Simulation summary

| Formula | Case | Functional | Remark | ΔE‡ (largest minimum-to-saddle-point energy rise) [eV] | Activation energy of the reverse step, largest rise from a minimum to a saddle [eV] |
|---|---|---|---|---|---|
| α-cristobalite SiO2(101) with 4.9 single silanols per nm² | reaction O-Si(nPr)Cl2* + H2O + H2O → O-Si(nPr)Cl(OH)* + HCl + H2O (co-reactant's ligand exchange; following O-H* + Si(nPr)Cl3 → O-Si(nPr)Cl2* + HCl; the grafted Si is bonded to one O of the surface), 1.63 nm² cell | RPBE//r2SCAN+rVV10 | r2SCAN+rVV10 missed its lab check on barriers; a higher saddle may lie on the way; a lower path may exist | 1.01 | 1.06 |